Simulation summary

At the DFT-r2SCAN level, the tin-hydrogen pair (Sn_Hf–H_i) in monoclinic hafnium(IV) oxide (charge +1) shows a Bader effective charge of an individual O atom at a distance of 1.1 Å from the defect center of -1.32 e, a Bader effective charge of an individual O atom at a distance of 2.0 Å from the defect center of -1.29 e, a Bader effective charge of an individual O atom at a distance of 2.1 Å from the defect center of -1.34 e, a Bader effective charge of an individual O atom at a distance of 2.2 Å from the defect center of -1.34 e, a Bader effective charge of an individual O atom at a distance of 2.6 Å from the defect center of -1.29 e and a Bader effective charge of an individual Hf atom at a distance of 2.9 Å from the defect center of 2.65 e.